CaBi2HfO6 [R3], -3.6% biaxial strain in the (0001) plane, other dimensions held | G0W0+BSE | binding energy of the lowest zero-momentum exciton: 0.368 eV | EX (lowest bright state): 4.068 eV | refractive index n at 589 nm with electron-hole interaction: 2.508
HP3-S2Si | HSE06+BSE | binding energy of the lowest zero-momentum exciton: 0.352 eV | EX (lowest bright state): 4.031 eV | refractive index n at 589 nm with electron-hole interaction: 2.429